Simulation summary

Crystal & Symmetry & lab value & Theory & Remark & Result \\
\hline
Y2InGaAl3As7 & Cm & - & r2SCAN & - & ρ 4.343 g/cm3; mean distance to the closest neighbouring atom 2.517 Å; cell length a 18.75 Å; b-axis lattice constant 4.166 Å; c-axis lattice parameter 10.21 Å; lattice angle β of the conventional cell 111.8 ° \\
Ti3VSe8 & P-3m1 & - & rev-vdW-DF2 & - & ρ 5.456 g/cm3; mean distance to the closest neighbouring atom 2.539 Å; cell length a 3.490 Å; c-axis lattice parameter 23.84 Å; average distance from the V site to its 6 nearest neighbors 2.514 Å \\
Ga$_3$Al$_5$N$_7$P & P3m1 & - & r2SCAN & - & ρ 4.200 g/cm3; mean distance to the closest neighbouring atom 1.936 Å; cell length a 3.204 Å; c-axis lattice parameter 21.04 Å; mean distance between the Ga site and its first-shell neighbors 1.961 Å \\
V$_3$Ga$_3$Al$_2$ & Pmmm & - & r2SCAN & - & ρ 6.109 g/cm3; mean distance to the closest neighbouring atom 2.630 Å; cell length a 3.702 Å; b-axis lattice constant 3.938 Å; c-axis lattice parameter 7.756 Å; average distance from the V site to its 12 nearest neighbors 2.718 Å \\
CoAu2Al2 & I4/mmm & - & PBEsol & - & ρ 11.12 g/cm3; mean distance to the closest neighbouring atom 2.711 Å; cell length a 2.853 Å; c-axis lattice parameter 18.60 Å; average distance from the Au site to its 12 nearest neighbors 2.761 Å \\
In$_2$PbC & P6$_3$/mmc & - & r2SCAN & - & ρ 8.886 g/cm3; mean distance to the closest neighbouring atom 2.621 Å; cell length a 3.554 Å; c-axis lattice parameter 15.34 Å; average distance from the Pb site to its 12 nearest neighbors 3.439 Å \\
TiAlCo2 & P4/mmm & - & r2SCAN & - & ρ 6.524 g/cm3; mean distance to the closest neighbouring atom 2.516 Å; cell length a 4.105 Å; c-axis lattice parameter 2.911 Å; average distance from the Al site to its 12 nearest neighbors 2.645 Å \\
PdPt2AsTe & P21/m & - & r2SCAN & - & ρ 12.01 g/cm3; mean distance to the closest neighbouring atom 2.455 Å; cell length a 6.441 Å; b-axis lattice constant 3.814 Å; c-axis lattice parameter 7.873 Å; lattice angle β of the conventional cell 90.66 ° \\
Ga2AlTe4 & C2 & - & PBEsol & doubtful: the cells may differ in a second way, such as a distortion that only some of them made, so their differences needn't come from the stated change & ρ 5.293 g/cm3; mean distance to the closest neighbouring atom 2.659 Å \\
MnCu$_2$Sn & I4/mmm & - & PBEsol & not the ground state & ρ 8.720 g/cm3; mean distance to the closest neighbouring atom 2.705 Å; cell length a 3.917 Å; c-axis lattice parameter 7.463 Å; average distance from the Cu site to its 14 nearest neighbors 2.870 Å \\
Rh$_2$Cu & P2/m & - & PBEsol & - & ρ 11.51 g/cm3; mean distance to the closest neighbouring atom 2.587 Å; cell length a 4.566 Å; b-axis lattice constant 2.648 Å; c-axis lattice parameter 6.427 Å; lattice angle β of the conventional cell 90.08 ° \\
ordered AlAs$_{0.25}$Sb$_{0.75}$ & Amm2 & - & HSE06 & - & ρ 4.114 g/cm3; mean distance to the closest neighbouring atom 2.573 Å \\
C$_{14}$H$_{18}$Br$_2$At$_2$N$_2$ & P$\bar{1}$ & - & r2SCAN & - & ρ 2.614 g/cm3; mean distance to the closest neighbouring atom 1.297 Å; c-axis lattice parameter 8.797 Å \\
K2ZnSnSe4 & I-42m & - & PBEsol & - & ρ 4.521 g/cm3; mean distance to the closest neighbouring atom 2.719 Å; cell length a 7.988 Å; c-axis lattice parameter 6.657 Å; average distance from the K site to its 10 nearest neighbors 3.389 Å \\
Pu$_4$BiPb$_3$ & Pm$\bar{3}$m & - & PBEsol & not the ground state & ρ 12.00 g/cm3; mean distance to the closest neighbouring atom 3.150 Å; cell length a 6.299 Å; average distance from the Pb site to its 6 nearest neighbors 3.150 Å \\
Sr$_2$Ni$_2$SiGe$_5$ & Amm2 & - & r2SCAN & - & ρ 6.080 g/cm3; mean distance to the closest neighbouring atom 2.530 Å; cell length a 6.156 Å; b-axis lattice constant 6.166 Å; c-axis lattice parameter 9.842 Å; average distance from the Ni site to its 5 nearest neighbors 2.392 Å \\
MnAu2Al & Pmmm & - & PBEsol & - & ρ 12.63 g/cm3; mean distance to the closest neighbouring atom 2.726 Å; cell length a 3.393 Å; b-axis lattice constant 4.268 Å; c-axis lattice parameter 4.319 Å; average distance from the Al site to its 12 nearest neighbors 2.836 Å \\
CrAg$_3$ & I4/mmm & - & r2SCAN & - & ρ 9.161 g/cm3; mean distance to the closest neighbouring atom 2.869 Å; cell length a 4.138 Å; c-axis lattice parameter 7.954 Å; average distance from the Ag site to its 12 nearest neighbors 2.888 Å \\
Fe$_2$Pt$_5$Zn & I4/mmm & - & PBEsol & - & ρ 17.10 g/cm3; mean distance to the closest neighbouring atom 2.638 Å; cell length a 3.851 Å; c-axis lattice parameter 15.09 Å; average distance from the Pt site to its 12 nearest neighbors 2.715 Å \\
scandium niobate & C2/c & - & r2SCAN & - & ρ 5.074 g/cm3; mean distance to the closest neighbouring atom 1.930 Å; cell length a 6.866 Å; b-axis lattice constant 10.56 Å; c-axis lattice parameter 4.961 Å; lattice angle β of the conventional cell 132.7 ° \\
Ag3AuSe6 & P-1 & - & PBEsol & - & ρ 7.561 g/cm3; mean distance to the closest neighbouring atom 2.491 Å; cell length a 3.982 Å; b-axis lattice constant 6.946 Å; c-axis lattice parameter 8.226 Å; mean distance between the Se site and its first-shell neighbors 2.558 Å \\
Nb3TaCo4 & P4/mmm & - & r2SCAN & - & ρ 9.895 g/cm3; mean distance to the closest neighbouring atom 2.659 Å; cell length a 3.078 Å; c-axis lattice parameter 12.32 Å; average distance from the Co site to its 8 nearest neighbors 2.666 Å \\
PbSrBiSbO$_6$ & F$\bar{4}$3m & - & HSE06 & - & ρ 7.881 g/cm3; mean distance to the closest neighbouring atom 2.208 Å; cell length a 8.472 Å; average distance from the Pb site to its 12 nearest neighbors 2.999 Å \\
Y2MnIr4As3 & P-4m2 & - & PBEsol & not the ground state & ρ 11.95 g/cm3; mean distance to the closest neighbouring atom 2.549 Å; cell length a 4.091 Å; c-axis lattice parameter 10.18 Å; average distance from the Y site to its 16 nearest neighbors 3.195 Å \\
SrCu$_2$PbSb$_2$ & P$\bar{3}$m1 & - & r2SCAN & - & ρ 7.231 g/cm3; mean distance to the closest neighbouring atom 2.843 Å; cell length a 4.475 Å; c-axis lattice parameter 8.813 Å; average distance from the Pb site to its 12 nearest neighbors 3.354 Å \\
Ba$_3$ZnSe$_4$ & R$\bar{3}$c & - & PBEsol & - & ρ 5.258 g/cm3; mean distance to the closest neighbouring atom 2.828 Å; cell length a 9.443 Å; c-axis lattice parameter 19.46 Å; mean distance between the Se site and its first-shell neighbors 2.991 Å \\
cadmium oxide & Fm$\bar{3}$m & density 8.15 g/cm³ (rock-salt), a = 4.69 Å & rev-vdW-DF2 & - & ρ 7.991 g/cm3; mean distance to the closest neighbouring atom 2.372 Å; cell length a 4.744 Å; average distance from the Cd site to its 2 nearest neighbors 2.372 Å \\
Cd6S2SeTe3 & P3m1 & - & r2SCAN & - & ρ 5.406 g/cm3; mean distance to the closest neighbouring atom 2.663 Å; cell length a 4.426 Å; c-axis lattice parameter 21.73 Å; average distance from the Cd site to its 4 nearest neighbors 2.717 Å \\
ZrGe$_2$S$_3$Se$_3$ & Cm & - & r2SCAN+D3(BJ) & - & ρ 4.649 g/cm3; mean distance to the closest neighbouring atom 2.459 Å; cell length a 13.87 Å; b-axis lattice constant 3.501 Å; c-axis lattice parameter 8.739 Å; lattice angle β of the conventional cell 106.4 ° \\
MoPd3Si2 & P4/mmm & - & r2SCAN & - & ρ 9.193 g/cm3; mean distance to the closest neighbouring atom 2.594 Å; cell length a 2.834 Å; c-axis lattice parameter 10.60 Å; mean distance between the Pd site and its first-shell neighbors 2.747 Å \\
Ag$_6$In$_2$SnSb & P$\bar{6}$m2 & - & r2SCAN & - & ρ 8.424 g/cm3; mean distance to the closest neighbouring atom 2.766 Å; cell length a 4.691 Å; c-axis lattice parameter 11.56 Å; average distance from the Ag site to its 11 nearest neighbors 3.014 Å \\
W$_3$Zn$_3$O$_8$ & R$\bar{3}$m & - & r2SCAN & - & ρ 9.530 g/cm3; mean distance to the closest neighbouring atom 1.977 Å; cell length a 5.604 Å; c-axis lattice parameter 16.83 Å; average distance from the W site to its 6 nearest neighbors 2.099 Å \\